Be12Mn [I4/mmm], on the lattice of Be12Ti; GGA-PBE; density of states within about 0.4 eV of the Fermi level: 0.197 states/eV per atom; spin polarisation near the Fermi level: -20.74 %; largest spin moment on one atom: 2.023 μB